Computed values

| Compound | Space group | Case | Functional | Remark | Result |
|---|---|---|---|---|---|
| 4H-silicon carbide | - | defect pair of oxygen substituting for carbon and the carbon vacancy, 4H polytype, charge +2, on the C site with 4 Si at 1.89 Å and the C site with 4 Si at 1.88 to 1.90 Å, atom: O with 3 Si at 1.83 to 1.86 Å, part of the defect | r²SCAN ΔSCF | such values missed their lab check | O 1s core-level binding energy shift relative to substitutional O on the C site in charge state +2 -0.43 eV; initial-state O 1s binding-energy shift with respect to the O_C defect with charge +2 -0.86 eV; core-hole screening contribution to the O 1s binding-energy shift with respect to substitutional O_C with charge +2 0.43 eV |
| single Mo adatom on Ta(110) with Pb in a quarter of its top layer | - | - | transition-state theory on PBEsol with r²SCAN+rVV10's prefactor | not checked against measurements; the adatom is metastable, as it's lower once it enters or rearranges the surface; the added element's arrangement is assumed; the prefactor is assumed, and may be tenfold off | exchange rate per path with a surface atom at 25 °C 3.9 s⁻¹; exchange rate per path with a surface atom at 100 °C 990 s⁻¹; exchange rate per path with a surface atom at 250 °C 540000 s⁻¹; exchange rate per path with a surface atom at 400 °C 1.8e+07 s⁻¹ |
| gas-phase oxidative addition Ru(C2H5)Cp(CO) + NH3 → RuH(C2H5)(NH2)Cp(CO) | - | - | ωB97M-V//ωB97X-D3(BJ) | this method missed its lab check on activation energies | enthalpy barrier at 298 K with respect to the free reactants on the singlet potential energy surface 103.0 kJ/mol |
| rhombohedral Ag4 Sb2 Sr1 | No. 166 | crystal structure from r2SCAN | r2SCAN | - | resistivity–mean free path product for transport along a, constant-λ approximation 61.4 ×10⁻¹⁶ Ω m²; product of bulk resistivity and electron mean free path for current along c, with constant mean free path 75.5 ×10⁻¹⁶ Ω m²; product of bulk resistivity and electron mean free path ρ_0λ (constant λ, conductivity averaged over directions) 65.5 ×10⁻¹⁶ Ω m² |
| [Ru(H₂PO₄)₂(H₂O)₄]⁺ cation in water | - | octahedral, doublet, ligand bound by 2 phosphoryl O, protonated at phosphoryl O ×4; ligand, in any protonation state: phosphate | B3LYP-D4/C-PCM with no outer waters | - | O–H bond length for the most positively charged H 0.974 Å; zero-point vibrational energy 476.7 kJ/mol; number of atoms coordinated to Ru 6 |
| reaction AlCpI2* → AlI2* + (Cp)* on Al/Co-terminated CoAl(110) | - | - | harmonic transition-state theory on RPBE//rev-vdW-DF2 | a bond is so stretched that an adsorbate may be little more than its pieces; close to its periodic image, so may depend on the cell's size; the barrier may be far too high, as the path may not begin at the reactant's lowest pose; only an estimate, as no saddle converged | log10 of the forward rate constant in s⁻¹ at 200 °C 8.7; log10 of the forward rate constant in s⁻¹ at 300 °C 9.6; log10 of the forward rate constant in s⁻¹ at 400 °C 10.1 |
| wurtzite ZnO | P63mc | P on O's site, charge 0, spin 1/2, about C1 symmetry, nucleus: Zn with 3 O at 1.95 to 1.98 Å and 1 P at 2.29 Å, 2.29 Å from the atom with the most spin | DD-PBE0 on HSE06 geometries | - | C_Q(⁶⁷Zn) 14.4 MHz; spin density integrated over the atom's Voronoi cell 0.053 electrons |
| gaseous dichlorodioxotungsten (WO2Cl2) | - | O atom (bonded to W; one of 2 alike), isolated gas-phase molecule | r²SCAN on r²SCAN+rVV10 geometries | - | Bader charge on O in the ground state -0.81 e; Bader charge on O in the core-hole state, including the charge of the hole -0.49 e |
| an O vacancy near the interface of amorphous SiO2 on amorphous InGaZnO4 (model 2) | - | 4.4 Å into the amorphous SiO2 from interface 2, at a site bonded to 2 Si | HSE06 | one site in one model; one charge is only metastable; this method missed its lab check; includes rebonding | total mass-weighted displacement, +2/+1 5.5 amu^½ Å |
| monoclinic ordered Hf₀.₅Zr₀.₅O₂ | No. 7 | defect pair of nitrogen substituting for oxygen and silicon substituting for hafnium, ordered alloy, lowest-energy configuration for each charge state | HSE06 | not checked against measurements | ΔE^f (q = -1, E_F = E_v, hydrostatic, ΔV/V_0 = -1.5%) 162 meV; ΔE^f (q = -1, E_F = E_v, hydrostatic, ΔV/V_0 = +1.5%) -158 meV; change in defect formation energy at -2% biaxial strain in the (001) plane for charge state -1, with the Fermi level at the VBM 229 meV; change in defect formation energy at +2% biaxial strain in the (001) plane for charge state -1, with the Fermi level at the VBM -292 meV; strain-induced shift in formation energy for charge state q = -1 with E_F at the valence band maximum, uniaxial stress along [100], ε = -1% 28 meV; strain-induced shift in formation energy for charge state q = -1 with E_F at the valence band maximum, uniaxial stress along [100], ε = +1% -40 meV |
| Cs/1H-MoS₂ free-standing monolayer with two adjacent top-face S monovacancies (one Cs atom) | - | - | r²SCAN+rVV10 | this method missed its lab check | E_sheet + E_free atom − E_sheet+atom at the most stable site 3.31 eV; E_TS − E_free atom for penetration through the sheet 8.53 eV; ΔE at the most stable site vs. bulk Cs -2.54 eV; saddle-point energy for Cs permeation through the sheet, relative to bulk Cs 9.30 eV; energy at the most stable site relative to an adatom on the pristine sheet -1.13 eV; E_TS for penetration vs. adatom on the pristine sheet 10.70 eV |
| the gas-phase dissociative ionization e⁻ + Y(vinyl)Cl2 → YCl2 + C2H3⁺ + 2 e⁻ | - | - | PBE0-D3(BJ)//ωB97X-D3(BJ) | not checked against measurements | 0 K thermochemical threshold energy 12.10 eV |